{"formula": "ZnGePAs", "sg": "Cc", "xc": "HSE06", "ΔEf [eV/atom]": -0.26}
{"formula": "NbW2Si6", "sg": "C222", "xc": "r²SCAN", "ΔEf [eV/atom]": -0.34}
{"formula": "MnHfO3", "sg": "R-3", "xc": "r²SCAN", "ΔEf [eV/atom]": -3.00}
{"formula": "MgGa2SiN4", "sg": "I-42m", "xc": "PET-OMAD-S+D3(BJ) (machine-learned potential)", "ΔEf [eV/atom]": -1.02}
{"formula": "Zr2PdAg3In2", "sg": "P-4m2", "xc": "SCAN+rVV10", "remark": "doubtful: it includes the strain energy of another functional's geometry", "ΔEf [eV/atom]": -0.38}
{"formula": "Al3GaN2PAs", "sg": "Cm", "xc": "r2SCAN+SOC", "ΔEf [eV/atom]": -0.66}
{"formula": "Mg2Cd3ZnO6", "sg": "C2", "xc": "HSE06", "ΔEf [eV/atom]": -1.60}
{"formula": "YMgB4", "sg": "P6/mmm", "case": "(1,1) superlattice", "xc": "r2SCAN+SOC", "ΔEf [eV/atom]": -0.37}
{"formula": "VMnIn2", "sg": "F-43m", "xc": "rSCAN", "ΔEf [eV/atom]": 0.41}
{"formula": "Rb2AgIrCl6", "sg": "I4/m", "xc": "rMS-RPBEl", "ΔEf [eV/atom]": -0.96}
{"formula": "HfNiAg", "sg": "I4mm", "xc": "vdW-DF-C09", "ΔEf [eV/atom]": -0.25}
{"formula": "ordered Ca4NBiTe0.5Se0.5", "sg": "Amm2", "xc": "BEEF-vdW", "ΔEf [eV/atom]": -1.21}